{"compound": "dissociative electron attachment to gas-phase Pd(OAc)2 yielding rearranged Pd(OAc)⁻ and OAc", "method": "B2GP-PLYP-D3(BJ)//ωB97X-D3(BJ)", "remark": "not checked against measurements", "thermochemical reaction threshold ΔE(0 K) [eV]": 1.88}
{"compound": "CH3CFCF3 + F⁻ channel of DEA to gaseous CF3CF2CH3", "system": "parent molecule: 1,1,1,2,2-pentafluoropropane", "method": "B2GP-PLYP-D3(BJ)//ωB97X-D3(BJ)", "remark": "not checked against measurements", "thermochemical reaction threshold ΔE(0 K) [eV]": 1.62}
{"compound": "dissociative ionization of gaseous C2H3Cl by electron impact to give CHCl + CH2⁺ + 2 e⁻", "system": "parent molecule: chloroethylene", "method": "r2SCAN-D4//ωB97X-D3(BJ)", "remark": "a ground state's spin is unsure", "thermochemical reaction threshold ΔE(0 K) [eV]": 17.31}
{"compound": "the gas-phase dissociative electron attachment e⁻ + IrH(PF3)3 → IrH(PF3)2 + PF3⁻", "method": "ωB97M-V//ωB97X-D3(BJ)", "remark": "not checked against measurements", "thermochemical reaction threshold ΔE(0 K) [eV]": 2.52}
{"compound": "polar dissociation of an isolated HfF2Cl2 molecule to HfF2Cl⁺ and Cl⁻ by electron impact", "method": "r2SCAN-D4//ωB97X-D3(BJ)", "remark": "not checked against measurements", "thermochemical reaction threshold ΔE(0 K) [eV]": 9.68}
{"compound": "gas-phase ion-pair formation e⁻ + nBuOH → CH2CH2OH⁺ (rearranged) + C2H5⁻ + e⁻", "system": "parent molecule: 1-butanol", "method": "r2SCAN-D4//ωB97X-D3(BJ)", "remark": "not checked against measurements", "thermochemical reaction threshold ΔE(0 K) [eV]": 10.23}
{"compound": "gas-phase ion-pair formation e⁻ + InH2(SiMe3) → InH(SiMe3)⁺ + H⁻ + e⁻", "method": "CCSD(T)//ωB97X-D3(BJ)", "remark": "not checked against measurements", "thermochemical reaction threshold ΔE(0 K) [eV]": 7.96}
{"compound": "gas-phase dissociative ionization e⁻ + GeMe2Cl → GeMe2⁺ + Cl + 2 e⁻", "method": "CCSD(T)//ωB97X-D3(BJ)", "remark": "not checked against measurements", "thermochemical reaction threshold ΔE(0 K) [eV]": 11.05}
{"compound": "reaction FeH(CO)2(g) + e⁻ → FeH(CO)⁺(g) + CO(g) + 2e⁻", "method": "ωB97M-V//ωB97X-D3(BJ)", "remark": "not checked against measurements; a ground state's spin is unsure", "thermochemical reaction threshold ΔE(0 K) [eV]": 8.31}
{"compound": "gas-phase dissociative ionization e⁻ + Hf(OtBu)3 → Hf(OtBu)2 + OtBu⁺ (rearranged) + 2 e⁻", "method": "r2SCAN-D4//ωB97X-D3(BJ)", "remark": "not checked against measurements", "thermochemical reaction threshold ΔE(0 K) [eV]": 11.22}
{"compound": "gas-phase DEA reaction e⁻ + ZrH → Zr + H⁻", "method": "CCSD(T)//ωB97X-D3(BJ)", "remark": "not checked against measurements; a ground state's spin is unsure; an atom's spin-orbit lowering may be too small", "thermochemical reaction threshold ΔE(0 K) [eV]": 1.63}
{"compound": "reaction AlH2(AsH3)(g) + e⁻ → AlH(AsH3)⁺(g) + H(g) + 2e⁻", "method": "ωB97M-V//ωB97X-D3(BJ)", "remark": "not checked against measurements", "thermochemical reaction threshold ΔE(0 K) [eV]": 9.27}
{"compound": "reaction ZrFCl3(g) + e⁻ → ZrFCl2⁻(g) + Cl(g)", "method": "B2GP-PLYP-D3(BJ)//ωB97X-D3(BJ)", "remark": "not checked against measurements; a ground state's spin is unsure", "thermochemical reaction threshold ΔE(0 K) [eV]": 3.72}
{"compound": "gas-phase dissociative ionization e⁻ + MgCp(NCO) → MgCp⁺ + NCO + 2 e⁻", "method": "PBE0-D3(BJ)//ωB97X-D3(BJ)", "remark": "not checked against measurements", "thermochemical reaction threshold ΔE(0 K) [eV]": 11.35}
{"compound": "gas-phase dissociative ionization e⁻ + IrCp(chd) → Ir(chd) + Cp⁺ + 2 e⁻", "system": "chd: 1,3-cyclohexadiene", "method": "PBE0-D3(BJ)//ωB97X-D3(BJ)", "remark": "not checked against measurements", "thermochemical reaction threshold ΔE(0 K) [eV]": 13.70}
{"compound": "Ge(OH)3 + Cl⁻ channel of DEA to gaseous GeCl(OH)3", "method": "r2SCAN-D4//ωB97X-D3(BJ)", "remark": "not checked against measurements", "thermochemical reaction threshold ΔE(0 K) [eV]": 0.45}
{"compound": "gas-phase dissociative ionization e⁻ + CH3CF=CH2 → CH2=CF⁺ + CH3 + 2 e⁻", "system": "parent molecule: 2-fluoropropene", "method": "ωB97M-V//ωB97X-D3(BJ)", "thermochemical reaction threshold ΔE(0 K) [eV]": 13.22}
{"compound": "gas-phase ion-pair formation e⁻ + Ru(PhEt)(chd) → Ru(PhEt)⁻ + chd⁺ + e⁻", "system": "PhEt: ethylbenzene, chd: 1,3-cyclohexadiene", "method": "r2SCAN-D4//ωB97X-D3(BJ)", "remark": "not checked against measurements", "thermochemical reaction threshold ΔE(0 K) [eV]": 10.80}
{"compound": "the gas-phase dissociative ionization e⁻ + ZrF(OH) → ZrF⁺ + OH + 2 e⁻", "method": "r2SCAN-D4//ωB97X-D3(BJ)", "remark": "not checked against measurements; a ground state's spin is unsure", "thermochemical reaction threshold ΔE(0 K) [eV]": 12.20}
{"compound": "gas-phase DEA channel IrCl(NH2) + e⁻ → IrCl + NH2⁻", "method": "CCSD(T)//ωB97X-D3(BJ)", "remark": "not checked against measurements; a ground state's spin is unsure; spin-contaminated", "thermochemical reaction threshold ΔE(0 K) [eV]": 2.83}
{"compound": "gas-phase dissociative electron attachment e⁻ + GaMe2(OSiH3) → GaMe2 + SiH3O⁻", "method": "PBE0-D3(BJ)//ωB97X-D3(BJ)", "remark": "not checked against measurements", "thermochemical reaction threshold ΔE(0 K) [eV]": 1.67}
{"compound": "gas-phase dissociative electron attachment e⁻ + Si(vinyl)2 → Si(vinyl)⁻ + C2H3", "method": "PBE0-D3(BJ)//ωB97X-D3(BJ)", "remark": "not checked against measurements", "thermochemical reaction threshold ΔE(0 K) [eV]": 2.32}
{"compound": "PbH3 + H⁻ channel of DEA to gaseous PbH4", "method": "ωB97M-V//ωB97X-D3(BJ)", "remark": "not checked against measurements", "thermochemical reaction threshold ΔE(0 K) [eV]": 2.10}
{"compound": "gas-phase dissociative ionization e⁻ + AsH(NMe2) → As(NMe2)⁺ + H + 2 e⁻", "method": "B2GP-PLYP-D3(BJ)//ωB97X-D3(BJ)", "remark": "not checked against measurements; spin-contaminated", "thermochemical reaction threshold ΔE(0 K) [eV]": 9.68}